Simulation summary

[HSE06 ΔSCF] non-crystalline HfO2 layer over a non-crystalline InGa3Zn2O8 underlayer, added Si atom (bonded to 4 O at 1.62 to 1.66 Å; 3.0 Å into the amorphous InGa3Zn2O8 from the interface) at Si on Ga's site with added H (charge +2; 1.8 Å into the amorphous InGa3Zn2O8 from the interface) in a stack (remark: atoms' shifts narrowly missed their lab check; one small model of the interface; includes a wider rearrangement of the stack): Si 2p peak position (binding energy, amorphous InGa3Zn2O8 VBM at zero, calibrated to one experimental peak) = 100.01 eV
[r2SCAN ΔSCF] amorphous HfO2 and amorphous SiO2 between TiN(001) electrodes with 1.7 more O per nm², Si atom (bonded to 3 O at 1.61 to 1.66 Å and 1 Si at 2.41 Å; 1.4 Å from the defect's centre; 5.3 Å into the amorphous SiO2 from the electrode's outer plane) at an O vacancy (4.1 Å into the amorphous SiO2 from the electrode's outer plane) in a stack (remark: atoms' shifts narrowly missed their lab check; one small model of the interface; the stack has a lower, rebuilt form; the oxide's binding energies are probably too high): Si 2p BE (vs. EF, calibrated to one measured line) = 103.29 eV